Relaxed structures from a DFT study of interstitial O near the interface of amorphous HfO2 on amorphous In2O3

They can include metastable forms and reference structures, such as a clean host or a free molecule. Learned potentials proposed many of the starting structures, and made any amorphous part.

A periodic cell (Hf40In52O159, charge -1, net moment 1 μB), relaxed in HSE06:
251
Lattice="11 0 0 0 11 0 0 0 26.2338" pbc="T T T"
O 6.023 9.525 0.112
Hf 7.615 8.161 0.289
Hf 5.67 5.396 0.355
In 1.766 5.468 0.369
O 3.896 6.289 0.39
O 0.847 0.855 0.533
O 10.635 4.532 0.492
O 9.531 7.136 0.493
In 9.674 0.225 0.663
O 7.596 0.92 0.733
O 2.451 3.591 0.905
O 2.046 9.523 1.107
In 3.526 8.021 1.363
In 5.574 0.208 1.453
In 0.564 2.811 1.525
O 3.591 1.328 1.58
O 6.584 6.971 1.551
O 8.629 9.465 1.632
In 10.968 8.471 1.797
O 9.746 1.859 2.042
In 7.766 2.806 2.009
O 1.636 7.014 1.959
O 5.456 4.559 2.151
In 9.896 5.61 2.269
O 4.053 9.82 2.274
In 2.079 0.133 2.52
O 5.944 1.926 2.581
In 4.099 3.033 2.739
O 0.657 4.61 2.902
O 8.176 4.705 2.98
O 0.264 10.08 3.173
O 4.22 7.242 3.345
O 1.166 1.839 3.365
In 6.139 6.17 3.423
O 10.138 7.344 3.434
In 7.735 9.37 3.453
O 5.844 10.236 3.546
In 2.131 6.24 3.798
O 8.057 2.119 4.023
O 3.217 4.413 4.139
In 10.007 1.31 4.157
O 7.368 7.612 4.329
In 6.303 1.101 4.65
In 4.224 8.974 4.59
O 4.318 2.093 4.68
In 1.28 3.506 4.664
O 2.762 10.562 4.654
O 8.293 10.685 4.903
In 8.105 3.911 5.096
In 0.907 9.616 5.141
O 10.246 3.201 5.207
O 2.276 7.928 5.17
O 6.189 5.23 5.277
In 9.164 7.376 5.392
O 1.074 5.532 5.56
O 10.771 0.335 5.817
In 4.679 3.844 5.819
O 8.957 5.502 6.028
In 3.277 0.942 6.224
O 6.659 2.718 6.174
O 5.313 0.122 6.343
O 1.813 2.506 6.449
O 4.915 8.259 6.419
O 10.528 8.674 6.384
In 9.002 10.188 6.804
In 10.612 4.67 6.904
In 2.373 6.607 6.875
O 4.072 5.443 7.086
In 5.927 6.532 7.061
O 7.921 8.219 7.069
O 4.223 2.527 7.508
In 0.335 1.499 7.567
O 1.972 10.869 7.686
In 6.119 1.599 7.836
In 5.781 9.591 7.833
O 9.893 2.999 7.927
O 1.438 4.926 8.103
O 7.494 10.923 8.167
O 7.055 5.407 8.469
O 1.564 7.62 8.454
O 10.18 10.969 8.458
In 2.873 3.588 8.636
In 0.531 9.358 8.642
O 9.772 5.848 8.658
O 4.746 0.079 9.036
In 8.216 7.253 8.962
O 6.015 7.887 8.994
O 1.536 2.082 9.438
In 9.123 3.87 9.586
In 0.62 6.099 9.586
In 2.767 0.344 9.684
O 6.544 2.444 9.667
O 9.701 8.744 9.666
O 4.064 4.41 10.049
In 6.091 4.491 10.048
In 8.676 10.832 10.051
O 1.528 9.892 10.454
O 10.838 4.438 10.636
O 9.434 1.809 10.72
In 5.592 0.933 10.864
O 6.66 10.067 10.889
O 7.942 7.342 11.119
In 5.734 8.021 11.105
In 0.459 2.538 11.246
O 7.933 4.283 11.262
O 3.666 7.389 11.288
O 3.628 1.199 11.41
O 0.654 6.997 11.421
O 5.826 5.884 11.641
In 9.789 8.178 11.714
In 2.071 8.52 11.903
O 2.063 4.146 11.981
In 3.793 5.362 11.961
O 9.027 10.168 12.103
O 6.788 1.244 12.485
In 8.366 2.584 12.47
In 0.328 5.248 12.722
In 7.687 5.902 12.677
O 0.989 1.371 12.926
O 10.289 3.501 13.031
In 3.016 2.381 13.091
O 4.635 3.661 13.138
In 7.109 10.293 13.125
O 5.863 8.634 13.185
O 0.237 8.913 13.194
O 9.593 6.667 13.268
O 3.131 9.047 13.589
In 10.31 10.726 13.647
O 9.241 1.449 14.079
O 7.293 3.474 14.187
O 4.069 6.035 14.179
O 1.65 3.729 14.481
O 0.93 6.282 14.482
O 3.651 1.02 14.622
O 6.832 5.999 14.556
Hf 0.146 2.495 14.703
Hf 4.547 8.054 14.725
Hf 5.497 4.301 14.8
O 9.003 9.223 14.846
In 2.248 10.435 14.808
Hf 10.541 7.719 14.925
O 6.927 0.254 15.137
O 0.484 0.413 15.279
Hf 2.494 5.412 15.497
Hf 7.947 2.166 15.626
O 9.689 3.531 15.716
O 1.102 8.731 15.694
O 6.177 8.349 15.87
O 3.693 3.845 15.99
O 3.846 9.722 16.067
Hf 4.935 0.594 16.176
O 5.928 2.557 16.25
O 9.331 6.444 16.212
O 3.327 7.16 16.296
Hf 7.229 6.816 16.428
Hf 8.179 10.07 16.564
O 9.117 0.864 16.657
O 0.888 2.349 16.71
O 5.772 5.362 16.692
Hf 9.403 4.664 17.297
O 1.746 5.022 17.348
Hf 2.262 8.503 17.331
O 10.172 9.704 17.264
Hf 0.065 0.634 17.509
O 8.014 3.206 17.511
O 6.253 10.648 17.463
O 3.694 1.149 17.641
Hf 2.576 3.059 17.626
O 7.993 8.335 17.726
O 1.653 10.396 17.849
Hf 6.234 3.978 17.997
O 0.669 7.445 18.127
O 7.678 5.602 18.248
O 4.41 3.402 18.579
O 10.614 4.404 18.798
Hf 9.99 8.573 18.9
O 8.376 10.379 18.926
O 1.49 1.577 19.042
O 10.052 1.51 19.122
Hf 6.524 9.659 19.14
O 3.201 8.976 19.173
Hf 1.212 5.771 19.327
Hf 2.935 0.101 19.368
O 5.854 7.797 19.357
O 2.118 3.832 19.611
O 3.139 6.206 19.602
O 4.959 10.707 19.938
O 9.018 7.166 19.964
Hf 0.228 2.872 20.14
O 6.148 4.418 20.093
Hf 7.137 6.361 20.22
O 10.495 9.889 20.316
Hf 8.895 0.564 20.489
Hf 4.085 3.623 20.526
Hf 4.008 7.63 20.506
O 0.458 7.411 20.6
O 7.185 1.77 20.68
O 3.658 1.665 20.838
O 7.125 10.201 21.125
O 0.276 4.869 21.172
O 1.946 10.673 21.231
O 8.419 5.089 21.315
O 9.558 2.45 21.418
O 5.463 6.609 21.472
Hf 5.61 0.731 21.591
Hf 9.887 6.492 21.835
Hf 0.836 9.041 21.75
Hf 7.42 3.476 21.874
O 1.069 2.419 21.991
O 3.169 4.664 21.972
O 7.772 7.533 22.049
O 2.768 8.04 22.052
O 5.359 2.832 22.188
O 9.276 0.071 22.437
O 9.991 8.46 22.659
Hf 2.479 1.034 22.788
O 4.239 10.902 22.777
Hf 8.007 9.494 22.911
Hf 1.308 4.394 22.969
O 0.689 6.435 23.135
O 6.414 4.79 23.208
Hf 10.194 1.73 23.319
Hf 6.379 6.826 23.382
O 6.755 0.331 23.572
O 8.213 2.881 23.631
Hf 4.408 4.372 23.617
O 6.058 8.851 23.56
O 0.782 0.534 23.796
O 2.964 2.787 23.791
O 1.11 8.961 23.849
O 9.288 6.164 23.925
O 4.456 6.433 23.872
Hf 2.562 7.291 24.023
O 10.818 3.565 24.056
O 2.452 5.177 24.487
Hf 4.967 10.236 24.62
Hf 10.404 7.779 24.713
O 8.499 8.803 24.768
O 3.075 0.413 24.869
O 9.267 1.118 25.043
Hf 7.3 1.713 25.119
In 9.224 4.495 25.131
O 3.417 8.883 25.094
O 6.852 6.564 25.362
O 4.905 3.841 25.499
Hf 1.561 10.226 25.459
O 5.367 1.081 25.632
O 1.167 7.194 25.613
In 3.474 2.232 25.867
O 10.693 9.486 26.099
O 7.617 3.647 26.215

A periodic cell (Hf40In52O159, charge -2), relaxed in HSE06:
251
Lattice="11 0 0 0 11 0 0 0 26.2338" pbc="T T T"
O 6.001 9.507 0.13
Hf 7.603 8.145 0.302
O 0.778 0.899 0.416
Hf 5.57 5.45 0.376
In 1.729 5.455 0.396
O 3.818 6.343 0.399
O 10.637 4.518 0.494
O 9.523 7.129 0.479
In 9.639 0.23 0.634
O 7.572 0.878 0.734
O 2.465 3.578 0.905
O 1.774 9.489 1.06
In 3.396 8.114 1.32
In 0.575 2.767 1.526
In 5.506 0.105 1.561
O 3.569 1.286 1.564
O 6.58 6.961 1.559
O 8.679 9.437 1.623
In 10.921 8.498 1.787
In 7.773 2.757 2.005
O 1.587 6.991 1.978
O 9.756 1.819 2.053
O 5.417 4.574 2.146
In 9.912 5.592 2.285
O 3.939 9.758 2.381
O 5.918 1.938 2.544
In 2.145 0.026 2.561
In 4.078 3.015 2.714
O 0.657 4.563 2.892
O 8.189 4.662 2.972
O 0.261 10.09 3.232
O 1.218 1.791 3.345
In 6.128 6.171 3.43
O 4.213 7.176 3.351
O 10.093 7.352 3.422
In 7.833 9.361 3.475
O 6.027 10.316 3.591
In 2.2 6.237 3.792
O 8.075 2.06 4.021
O 3.218 4.382 4.136
In 10.044 1.204 4.162
O 7.373 7.607 4.339
In 4.292 9.011 4.453
In 6.293 1.143 4.632
In 1.286 3.471 4.647
O 4.323 2.092 4.68
O 2.792 10.564 4.736
O 8.551 10.616 4.89
In 8.147 3.881 5.064
O 10.263 3.144 5.207
O 2.292 7.919 5.164
In 0.947 9.599 5.179
O 6.199 5.23 5.277
In 9.178 7.379 5.405
O 1.082 5.513 5.538
In 4.685 3.856 5.803
O 10.883 0.341 5.877
O 8.986 5.485 5.999
O 6.689 2.741 6.163
In 3.306 0.949 6.251
O 4.967 8.307 6.341
O 5.366 0.171 6.367
O 10.578 8.643 6.436
O 1.854 2.544 6.481
In 9.073 10.182 6.838
In 10.628 4.65 6.885
In 2.353 6.618 6.856
In 5.913 6.562 7.015
O 4.061 5.46 7.073
O 7.951 8.238 7.071
O 4.268 2.552 7.51
In 0.377 1.51 7.592
O 2.019 10.883 7.74
In 6.167 1.622 7.826
In 5.804 9.614 7.796
O 9.914 2.996 7.94
O 1.429 4.941 8.102
O 7.537 10.934 8.174
O 7.033 5.449 8.443
O 1.6 7.624 8.477
O 10.221 10.98 8.5
In 2.887 3.613 8.595
O 9.76 5.841 8.658
In 0.572 9.366 8.658
O 4.778 0.1 9.046
In 8.213 7.262 8.953
O 6.013 7.925 8.982
O 1.567 2.107 9.455
In 9.137 3.87 9.592
In 0.608 6.116 9.578
In 2.797 0.362 9.708
O 6.585 2.471 9.66
O 9.724 8.736 9.667
O 4.069 4.406 10.044
In 6.096 4.514 10.022
In 8.697 10.841 10.055
O 1.547 9.91 10.48
O 10.846 4.453 10.646
O 9.45 1.825 10.732
In 5.619 0.957 10.853
O 6.675 10.082 10.903
O 7.941 7.359 11.115
In 5.737 8.042 11.091
In 0.478 2.553 11.247
O 7.939 4.301 11.26
O 3.673 7.398 11.296
O 3.658 1.207 11.431
O 0.66 7.004 11.422
O 5.83 5.898 11.625
In 9.795 8.184 11.711
In 2.077 8.523 11.909
O 2.072 4.154 11.994
In 3.803 5.365 11.951
O 9.037 10.176 12.105
O 6.801 1.262 12.485
In 8.376 2.604 12.473
In 0.332 5.26 12.721
In 7.683 5.921 12.67
O 0.998 1.384 12.931
O 10.295 3.514 13.039
In 3.025 2.39 13.098
O 4.645 3.672 13.139
In 7.111 10.305 13.12
O 5.866 8.642 13.183
O 0.239 8.917 13.2
O 9.592 6.677 13.267
O 3.132 9.053 13.596
In 10.312 10.73 13.653
O 9.245 1.457 14.079
O 7.298 3.481 14.193
O 4.072 6.041 14.179
O 1.655 3.733 14.49
O 0.931 6.287 14.484
O 3.651 1.026 14.626
O 6.832 6.007 14.553
Hf 0.149 2.501 14.706
Hf 4.551 8.059 14.723
Hf 5.501 4.308 14.802
O 9.009 9.23 14.85
In 2.251 10.439 14.818
Hf 10.543 7.725 14.928
O 6.931 0.258 15.135
O 0.486 0.416 15.28
Hf 2.498 5.417 15.499
Hf 7.948 2.169 15.628
O 9.689 3.533 15.722
O 1.103 8.733 15.698
O 6.18 8.353 15.869
O 3.699 3.852 15.99
O 3.852 9.727 16.067
Hf 4.935 0.6 16.18
O 5.929 2.561 16.249
O 9.329 6.447 16.21
O 3.33 7.167 16.296
Hf 7.231 6.821 16.432
Hf 8.18 10.074 16.569
O 9.12 0.867 16.656
O 0.889 2.35 16.711
O 5.773 5.368 16.692
Hf 9.396 4.668 17.301
O 1.75 5.027 17.347
Hf 2.262 8.5 17.34
O 10.173 9.707 17.27
Hf 0.067 0.635 17.513
O 8.009 3.207 17.515
O 6.252 10.654 17.46
O 3.693 1.155 17.638
Hf 2.576 3.063 17.63
O 7.992 8.335 17.721
O 1.658 10.398 17.842
Hf 6.232 3.985 18.002
O 0.666 7.446 18.127
O 7.676 5.605 18.25
O 4.408 3.405 18.581
O 10.614 4.407 18.789
Hf 9.99 8.575 18.911
O 8.367 10.379 18.919
O 1.488 1.579 19.037
O 10.05 1.511 19.117
Hf 6.513 9.657 19.139
O 3.199 8.976 19.174
Hf 1.208 5.775 19.334
Hf 2.933 0.099 19.374
O 5.845 7.797 19.356
O 2.117 3.835 19.605
O 3.13 6.217 19.606
O 4.952 10.706 19.938
O 9.006 7.175 19.964
Hf 0.226 2.874 20.139
O 6.134 4.427 20.092
Hf 7.123 6.368 20.239
O 10.489 9.896 20.316
Hf 8.883 0.566 20.482
Hf 4.082 3.618 20.533
Hf 4.001 7.634 20.524
O 0.447 7.419 20.596
O 7.172 1.768 20.674
O 3.65 1.662 20.835
O 7.111 10.195 21.112
O 0.271 4.873 21.159
O 1.944 10.665 21.218
O 8.417 5.084 21.303
O 9.552 2.448 21.407
O 5.45 6.62 21.483
Hf 5.603 0.723 21.607
Hf 9.875 6.491 21.84
Hf 0.831 9.041 21.762
Hf 7.408 3.477 21.873
O 1.077 2.436 21.973
O 3.166 4.664 21.971
O 7.754 7.53 22.041
O 2.76 8.031 22.067
O 5.35 2.826 22.186
O 9.244 0.07 22.423
O 9.976 8.465 22.658
Hf 2.467 1.036 22.782
O 4.218 10.897 22.776
Hf 7.972 9.501 22.909
Hf 1.3 4.397 22.969
O 0.672 6.426 23.126
O 6.399 4.8 23.184
Hf 10.155 1.73 23.314
Hf 6.384 6.833 23.411
O 6.003 8.851 23.535
O 6.729 0.318 23.556
O 8.181 2.866 23.615
Hf 4.401 4.376 23.625
O 0.744 0.523 23.729
O 2.964 2.783 23.792
O 1.114 8.947 23.843
O 9.257 6.148 23.909
O 4.455 6.43 23.899
O 10.8 3.561 24.04
Hf 2.549 7.29 24.056
O 2.441 5.172 24.488
Hf 4.934 10.227 24.636
Hf 10.378 7.781 24.711
O 8.4 8.717 24.728
O 3.035 0.4 24.847
O 9.221 1.096 25.007
Hf 7.265 1.708 25.143
In 9.22 4.492 25.14
O 3.395 8.874 25.16
O 6.824 6.537 25.383
Hf 1.466 10.269 25.448
O 4.911 3.849 25.504
O 5.344 1.053 25.635
O 1.127 7.165 25.605
In 3.482 2.209 25.864
O 10.568 9.512 25.954
O 7.662 3.576 26.207

A periodic cell (Hf40In52O159, charge -1, net moment 1 μB), relaxed in HSE06:
251
Lattice="11 0 0 0 11 0 0 0 26.2338" pbc="T T T"
Hf 5.586 5.529 0.333
O 3.864 6.45 0.306
Hf 7.795 8.095 0.269
In 1.827 5.52 0.358
O 10.678 4.543 0.453
O 9.626 7.105 0.55
O 0.829 0.88 0.593
O 4.75 9.773 0.643
In 9.695 0.214 0.707
O 7.59 0.962 0.815
O 2.477 3.629 0.975
O 2.137 9.585 1.168
In 3.624 8.151 1.413
In 5.572 0.466 1.487
In 0.526 2.865 1.532
O 6.571 7.093 1.489
O 3.57 1.347 1.663
O 8.712 9.456 1.659
In 0.055 8.491 1.771
O 1.722 7.049 1.93
In 7.785 2.873 1.975
O 9.729 1.887 2.074
O 5.3 4.823 2.169
In 9.847 5.642 2.194
In 1.943 0.246 2.465
O 5.87 2.235 2.546
In 3.972 3.241 2.72
O 0.538 4.628 2.931
O 8.123 4.797 2.936
O 0.243 10.092 3.167
O 4.448 7.723 3.276
O 1.103 1.918 3.403
In 6.135 6.358 3.405
In 7.633 9.566 3.393
O 10.437 7.251 3.496
O 5.757 10.466 3.452
In 1.62 6.358 3.843
O 7.979 2.208 4.009
In 9.921 1.371 4.2
O 3.061 4.596 4.173
O 7.529 7.727 4.183
In 6.182 1.276 4.606
O 2.761 10.636 4.57
O 4.209 2.237 4.652
In 1.206 3.56 4.71
In 4.247 9.145 4.736
O 8.336 10.774 4.869
In 8.033 4.017 5.059
In 0.908 9.691 5.131
O 10.158 3.26 5.244
O 2.262 7.964 5.177
O 6.111 5.384 5.252
In 9.204 7.442 5.367
O 0.912 5.59 5.663
O 10.783 0.403 5.83
In 4.586 3.984 5.781
O 8.865 5.588 6.036
O 6.566 2.842 6.146
In 3.226 1.041 6.206
O 5.239 0.172 6.275
O 10.544 8.732 6.369
O 1.762 2.576 6.478
O 4.935 8.333 6.478
In 8.997 10.241 6.779
In 2.304 6.639 6.889
In 10.486 4.71 6.968
O 4.018 5.508 7.133
In 5.885 6.576 7.119
O 7.939 8.306 7.059
O 4.185 2.605 7.484
In 0.307 1.552 7.605
O 1.965 10.931 7.684
In 6.078 1.696 7.818
In 5.8 9.677 7.86
O 9.839 3.02 7.984
O 7.474 0.031 8.113
O 1.384 4.966 8.149
O 10.155 0.002 8.465
O 7.021 5.454 8.496
O 1.547 7.662 8.482
In 2.854 3.66 8.643
O 9.731 5.87 8.684
In 0.526 9.404 8.658
O 4.749 0.165 9.025
In 8.215 7.315 8.959
O 6.025 7.946 8.987
O 1.524 2.141 9.46
In 0.578 6.16 9.623
In 2.767 0.412 9.691
O 6.542 2.491 9.669
In 9.086 3.891 9.659
O 9.741 8.726 9.662
In 8.662 10.916 10.03
O 4.046 4.425 10.084
In 6.072 4.529 10.083
O 1.532 9.954 10.464
O 10.778 4.536 10.703
O 9.433 1.893 10.75
O 6.691 10.105 10.841
In 5.614 0.962 10.886
O 7.936 7.402 11.119
In 5.722 8.064 11.088
O 3.652 7.435 11.245
In 0.467 2.656 11.267
O 7.89 4.322 11.33
O 3.644 1.236 11.423
O 0.659 7.048 11.471
O 5.803 5.945 11.641
In 9.793 8.217 11.743
In 2.08 8.569 11.903
O 2.025 4.2 12.02
In 3.769 5.417 11.976
O 9.104 10.237 12.003
O 6.84 1.214 12.493
In 8.353 2.628 12.527
In 7.66 5.998 12.691
In 0.27 5.346 12.821
O 0.972 1.413 12.911
In 3.023 2.421 13.099
O 10.279 3.555 13.082
O 4.647 3.692 13.13
In 7.217 10.257 13.135
O 5.883 8.651 13.152
O 9.559 6.744 13.312
O 0.251 8.97 13.253
In 10.39 10.837 13.516
O 3.182 9.09 13.561
O 9.251 1.463 14.099
O 3.99 6.083 14.138
O 7.286 3.419 14.273
O 1.647 3.76 14.501
O 3.647 1.059 14.636
O 6.746 5.978 14.55
O 0.825 6.328 14.642
O 8.846 9.306 14.605
Hf 0.147 2.526 14.71
Hf 4.571 8.075 14.698
Hf 5.494 4.261 14.824
In 2.281 10.451 14.805
O 6.893 0.265 15.143
Hf 10.511 7.911 15.063
O 0.496 0.428 15.268
Hf 2.477 5.446 15.505
Hf 7.966 2.105 15.688
O 1.24 8.767 15.665
O 9.695 3.487 15.773
O 6.267 8.381 15.794
O 3.696 3.85 15.984
O 3.899 9.72 16.049
Hf 4.945 0.579 16.183
O 9.242 6.424 16.239
O 5.935 2.528 16.305
O 3.397 7.15 16.32
Hf 7.19 6.764 16.443
Hf 8.087 9.956 16.446
O 9.139 0.701 16.648
O 0.904 2.346 16.724
O 5.768 5.306 16.716
O 10.04 9.204 16.864
Hf 9.395 4.653 17.33
Hf 2.288 8.469 17.344
O 1.784 4.998 17.363
Hf 0.099 0.671 17.465
O 6.273 10.652 17.484
O 3.679 1.095 17.647
Hf 2.613 3.06 17.636
O 8.044 3.143 17.561
O 7.84 8.289 17.76
O 1.539 10.335 17.888
Hf 6.254 3.917 18.019
O 0.699 7.405 18.091
O 7.666 5.547 18.266
O 4.43 3.344 18.591
O 10.641 4.385 18.801
Hf 9.929 8.522 18.786
O 8.518 10.272 18.839
O 1.516 1.567 19.028
O 10.076 1.497 19.083
Hf 6.593 9.607 19.117
O 3.196 8.971 19.166
Hf 1.253 5.743 19.324
Hf 2.949 0.074 19.385
O 5.862 7.772 19.372
O 2.157 3.81 19.625
O 3.177 6.2 19.572
O 9.058 7.114 19.901
O 4.984 10.606 19.977
Hf 0.26 2.84 20.144
O 6.159 4.363 20.11
Hf 7.146 6.317 20.229
O 10.557 9.815 20.202
Hf 8.953 0.501 20.453
Hf 4.117 3.571 20.545
Hf 4.047 7.617 20.489
O 0.514 7.311 20.588
O 7.228 1.711 20.663
O 3.698 1.612 20.828
O 7.233 10.16 21.053
O 0.304 4.798 21.188
O 1.966 10.656 21.24
O 8.451 5.023 21.269
O 9.608 2.37 21.407
O 5.471 6.557 21.469
Hf 5.655 0.666 21.604
Hf 0.854 8.992 21.67
Hf 9.929 6.422 21.784
Hf 7.45 3.418 21.861
O 1.114 2.367 21.991
O 3.21 4.625 21.989
O 7.797 7.466 22.004
O 2.787 8.004 22.015
O 5.395 2.776 22.192
O 9.361 10.989 22.39
O 10.023 8.387 22.556
Hf 2.517 0.996 22.818
O 4.279 10.922 22.839
Hf 8.025 9.451 22.884
Hf 1.349 4.331 22.983
O 0.724 6.384 23.133
O 6.459 4.745 23.197
Hf 10.228 1.65 23.317
Hf 6.413 6.802 23.371
O 6.826 0.299 23.499
O 6.067 8.821 23.468
O 8.262 2.808 23.61
Hf 4.46 4.324 23.63
O 0.825 0.494 23.835
O 2.992 2.764 23.809
O 1.086 8.934 23.776
O 9.345 6.103 23.878
O 4.503 6.379 23.886
Hf 2.597 7.248 23.967
O 10.861 3.48 24.058
O 2.474 5.141 24.501
Hf 10.485 7.736 24.6
O 8.609 8.68 24.678
Hf 4.983 10.194 24.698
O 3.078 0.419 24.938
O 3.363 8.888 24.9
O 9.288 0.997 25.04
Hf 7.353 1.645 25.103
In 9.263 4.437 25.076
O 6.92 6.534 25.346
Hf 1.612 10.141 25.427
O 5.403 1.156 25.58
O 4.886 3.898 25.559
O 1.216 7.23 25.581
In 3.487 2.234 25.899
O 6.577 9.632 25.931
O 10.742 9.467 26.093
O 7.71 3.563 26.159

A periodic cell (Hf40In52O158), relaxed in r2SCAN:
250
Lattice="11 0 0 0 11 0 0 0 26.2338" pbc="T T T"
O 10.901 9.443 0.019
Hf 7.69 8.221 0.164
O 5.865 9.558 0.173
Hf 5.497 5.545 0.332
O 9.472 7.152 0.261
In 9.683 0.169 0.47
O 1.029 0.549 0.519
In 1.897 5.756 0.535
O 3.904 6.625 0.642
O 7.65 0.951 0.653
O 10.834 4.803 0.673
O 2.632 3.872 1.231
O 2.763 9.544 1.261
In 5.731 0.427 1.358
O 8.683 9.49 1.539
O 3.761 1.338 1.603
In 4.538 8.435 1.622
In 0.636 3.059 1.678
O 6.536 7.385 1.715
O 9.88 1.805 1.809
In 8.005 2.954 2.031
In 10.767 8.553 1.972
O 5.524 4.718 2.121
O 1.077 6.824 2.339
In 2.231 0.146 2.569
In 10.054 5.738 2.607
O 6.184 2.07 2.655
In 4.184 3.178 2.687
O 8.16 4.955 2.704
O 5.658 10.047 3.034
O 0.319 10.166 3.232
In 7.611 9.123 3.294
O 1.293 1.859 3.392
O 0.053 4.151 3.401
In 6.462 6.06 3.465
O 4.293 7.498 3.533
O 9.544 7.637 3.473
In 10.166 1.054 3.79
In 2.41 6.567 3.991
O 8.524 2.355 4.093
O 3.363 4.593 4.134
In 6.427 1.05 4.514
O 2.862 10.537 4.504
O 4.335 2.147 4.572
O 8.185 10.689 4.595
In 1.527 3.655 4.73
O 7.018 7.709 4.654
In 4.464 9.071 4.998
O 6.458 5.059 5.374
In 1.038 9.754 5.396
O 2.377 8.104 5.477
In 8.276 3.714 5.632
In 8.973 7.4 5.593
O 10.697 0.51 5.709
O 9.419 5.411 5.68
O 1.35 5.618 5.664
In 4.8 3.798 5.795
O 5.275 10.882 5.977
In 3.286 0.958 6.053
O 6.707 2.436 6.155
O 10.378 8.812 6.402
O 1.789 2.584 6.453
In 8.999 10.461 6.573
O 4.757 8.059 6.851
In 6.1 6.369 7.136
In 10.846 5.009 7.166
O 4.28 5.247 7.238
In 2.748 6.762 7.15
O 9.723 3.085 7.3
O 7.724 7.798 7.281
O 4.25 2.374 7.401
O 1.916 10.843 7.352
In 0.32 1.51 7.54
In 6.01 1.276 7.733
O 7.459 10.723 7.982
O 1.705 5.028 8.216
In 5.903 9.21 8.289
O 10.272 6.603 8.43
O 10.17 10.926 8.368
O 7.409 4.994 8.527
In 2.97 3.486 8.575
In 0.192 8.951 8.609
O 1.825 7.697 8.746
O 4.639 10.903 8.844
In 8.325 6.977 9.176
O 6.013 7.287 9.209
O 1.521 2.025 9.349
In 8.71 3.336 9.26
In 2.594 0.134 9.467
O 6.635 2.254 9.519
O 10.504 4.255 9.785
In 0.848 5.98 9.85
O 9.469 8.762 9.805
In 8.642 10.724 9.949
In 6.064 4.43 10.098
O 4.078 4.04 10.217
O 6.585 9.785 10.428
O 1.248 9.893 10.428
O 9.36 1.698 10.614
In 5.579 0.656 10.709
In 0.337 2.845 11.057
O 3.598 0.851 11.25
O 7.859 4.142 11.225
In 5.723 7.801 11.248
O 7.923 7.14 11.28
O 3.588 7.318 11.321
O 1.646 4.678 11.53
O 0.451 7.11 11.537
O 5.751 5.703 11.811
In 2.01 8.556 11.829
In 9.64 8.2 11.898
In 3.659 5.292 11.971
O 8.915 10.222 12.087
O 6.682 1.008 12.393
In 8.209 2.456 12.358
O 0.985 1.598 12.732
O 10.197 3.653 12.815
In 7.727 5.639 12.799
In 3.131 2.011 12.876
In 0.225 5.478 13.029
In 10.481 0.016 13.228
O 4.332 3.614 13.181
O 5.783 8.685 13.18
O 0.129 9.058 13.332
In 7.178 10.205 13.364
O 9.491 6.725 13.488
O 3.053 9.051 13.563
O 9.226 1.549 13.981
O 7.151 3.473 14.071
O 3.989 6.057 14.21
O 1.456 4.059 14.302
O 3.64 0.972 14.582
Hf 0.094 2.663 14.586
O 6.753 5.977 14.614
Hf 4.462 8.091 14.729
Hf 5.337 4.33 14.807
O 0.792 6.531 14.777
O 8.654 9.239 14.765
In 2.188 10.432 14.823
O 0.456 0.562 15.109
O 6.865 0.393 15.163
Hf 10.422 8.047 15.152
Hf 7.908 2.259 15.582
O 9.633 3.664 15.616
Hf 2.393 5.535 15.558
O 1.155 8.877 15.77
O 6.094 8.41 15.857
O 3.54 3.869 15.955
O 3.813 9.777 16.097
Hf 4.881 0.639 16.195
O 5.869 2.65 16.226
O 9.24 6.568 16.322
O 3.304 7.22 16.347
Hf 7.128 6.856 16.437
Hf 8.064 10.133 16.528
O 9.1 0.899 16.582
O 0.849 2.464 16.601
O 5.652 5.393 16.717
O 10.047 9.498 16.949
Hf 9.379 4.758 17.285
Hf 0.051 0.768 17.39
O 7.997 3.272 17.449
O 1.698 5.093 17.405
Hf 2.252 8.565 17.407
O 6.203 10.731 17.474
O 3.633 1.216 17.619
Hf 2.528 3.149 17.654
O 7.825 8.404 17.764
O 1.519 10.457 17.893
Hf 6.2 4.023 18
O 7.624 5.64 18.245
O 0.635 7.535 18.179
O 4.358 3.483 18.571
O 10.571 4.481 18.813
Hf 9.883 8.65 18.809
O 8.423 10.426 18.821
O 10.059 1.57 19.036
O 1.47 1.707 18.96
Hf 6.525 9.698 19.127
O 3.163 9.058 19.22
Hf 2.9 0.189 19.373
Hf 1.173 5.858 19.399
O 5.818 7.852 19.382
O 3.13 6.26 19.611
O 2.088 3.924 19.668
O 9.065 7.186 19.905
O 4.933 10.765 19.898
Hf 0.21 2.949 20.134
O 6.105 4.499 20.088
Hf 7.137 6.422 20.205
O 10.46 9.904 20.255
Hf 8.891 0.634 20.418
Hf 4.04 3.719 20.537
Hf 4.015 7.678 20.517
O 7.159 1.823 20.583
O 0.518 7.428 20.716
O 3.639 1.746 20.783
O 7.137 10.253 21.058
O 0.252 4.934 21.226
O 1.916 10.767 21.19
O 9.545 2.519 21.326
O 8.391 5.164 21.319
Hf 5.576 0.803 21.534
O 5.476 6.661 21.534
Hf 0.826 9.135 21.742
Hf 7.41 3.509 21.817
Hf 9.879 6.553 21.851
O 1.054 2.513 22.014
O 3.166 4.755 22.048
O 7.791 7.621 21.984
O 2.788 8.066 22.055
O 5.336 2.881 22.163
O 9.266 0.153 22.349
O 10.005 8.544 22.657
O 4.216 10.932 22.718
Hf 2.417 1.045 22.84
Hf 8.023 9.576 22.87
Hf 1.279 4.436 23.059
Hf 10.192 1.812 23.264
O 6.446 4.764 23.263
O 0.603 6.442 23.302
Hf 6.498 6.793 23.384
O 6.73 0.334 23.498
O 8.18 2.788 23.474
Hf 4.434 4.359 23.647
O 0.717 0.54 23.676
O 6.185 8.824 23.665
O 2.966 2.8 23.828
O 1.17 8.988 23.82
O 9.137 6.318 23.895
O 4.563 6.394 24.009
Hf 2.647 7.279 23.976
O 10.72 3.681 24.088
Hf 5.016 10.332 24.525
O 2.453 5.219 24.588
Hf 10.466 7.876 24.693
O 8.637 9.082 24.797
O 3.061 0.326 24.893
O 9.277 1.119 24.943
O 3.588 8.841 24.883
Hf 7.35 1.826 25.061
In 9.363 4.808 25.355
O 5.386 1.202 25.529
O 6.851 6.601 25.459
O 4.846 3.927 25.596
Hf 1.885 9.845 25.618
O 1.356 7.463 25.672
In 3.36 2.26 25.912
O 7.825 3.622 26.148
O 1.215 1.898 26.225
